H at an interstitial site in amorphous In-Sn-Zn oxide (In:Sn:Zn = 1:1:1 at. ratio), mean across sites by DD-PBE0 (remark: a learned potential made the glass; not checked against measurements) -> depth of the (+1/-1) level below the conduction band edge with only the hydride included in charge state -1 -0.91 eV
Si3N4/Al0.25Ga0.75N stack with interfaces on the polar Al0.25Ga0.75N faces, Si atom (bonded to 3 N at 1.76 to 1.86 Å and 1 Si at 2.48 Å; 1.8 Å from the defect's centre; 4.7 Å into the amorphous Si3N4 from the interface at the metal face (0001) of Al0.25Ga0.75N) at an N vacancy (charge -1; 5.3 Å into the amorphous Si3N4 from the interface at the N face (000-1) of Al0.25Ga0.75N) in a stack by PBEsol ΔSCF on HSE06 geometries (remark: atoms' shifts narrowly missed their lab check; one small model of the interface; the frozen core made Si's shifts 12% too large in test molecules) -> Si 2p XPS peak shift toward higher binding energy from the average position inside the amorphous Si3N4 before the defect is introduced -1.71 eV, initial-state contribution to the Si 2p core-level shift relative to the mean line position inside defect-free amorphous Si3N4 -1.30 eV, core-hole screening part of the silicon 2p XPS peak shift from the mean position inside the defect-free amorphous Si3N4 layer -0.41 eV
4H-SiC, pair made of Cl replacing C and As replacing Si, lowest formation energy configuration for each q by DD-r²SCAN (remark: not checked against measurements) -> relaxation volume in charge state 0 16.7 Å³, rate of change of formation energy with (001) in-plane biaxial tensile strain at charge 0 -427 meV/%, strain derivative of the defect formation energy for uniaxial stress along [100] (tensile strain positive), charge state 0, minimum over defect orientations -187 meV/%, highest slope of formation energy vs. tensile strain among defect orientations, uniaxial stress along [100], charge 0 -136 meV/%
wurtzite AlN (P63mc), interstitial Si, charge +4 by r²SCAN + T-matrix (remark: not checked against measurements; the defect's scattering is probably a little low; a charged defect's resonance can depend on the cell's size; rough, as an atom is too loosely held to be harmonic) -> first (lowest) phonon-scattering resonance frequency, from phase shifts, whether sharp or broad 1.9 THz
rutile (TiO2), pair made of H in an interstitial position and Ga replacing Ti, charge state 0 by DFT-r2SCAN -> Bader partial charge q on one oxygen atom lying 2.8 Å from the defect center -1.18 e, q_Bader(Ti) averaged over 2 atoms 2.9 Å from the defect center 2.33 e, q_Bader(O) averaged over 2 atoms 3.0 Å from the defect center -1.19 e, Bader partial charge q on one titanium atom lying 3.4 Å from the defect center 2.35 e, Bader partial charge q on one oxygen atom lying 3.5 Å from the defect center -1.18 e, Bader partial charge q on one titanium atom lying 3.8 Å from the defect center 2.36 e
clean 2×1-reconstructed Ge(001) surface, band of the twist of BH2 bonded to two Ge (one mode per cell) at the reacting site after the step BH3(g) → BH2* + H* (at the two atoms of one dimer (bare Ge and bare Ge)), cell area 2.6 nm² by r²SCAN+rVV10 (remark: not checked against measurements; other bonds also changed, which the equation doesn't show; the product may have lower forms) -> integrated IR absorption intensity per cell, polarised along the surface normal 0.0 km/mol
Si₂Ge≡Ge• centre near the SiO2/relaxed Si0.25Ge0.75(001) interface, 1.4 Å into the Si0.25Ge0.75 from interface 1, total charge 0, reaction: Ge• + H2 → Ge-H + H by RPBE (remark: one path at one site in one model; the same calculation in HSE06 missed its lab check) -> asymptotic reaction energy (separated reactants to separated products) 1.77 eV
non-crystalline In-Zn oxide of metal composition In:Zn = 2:1, In atom (bonded to 5 O; 3.34 Å from the defect) at an O vacancy holding one H (charge +1; as H on metal; the missing O was bonded to 3 In; nearest metals In at 1.7 Å, In at 2.0 Å, In at 3.3 Å, Zn at 3.5 Å and In at 3.6 Å) by LAK on r²SCAN geometries (remark: such values missed their lab check, which had only other elements; a learned potential made the glass; includes a lasting rearrangement of the glass) -> C_Q (e²qQ/h) of ¹¹⁵In -213 MHz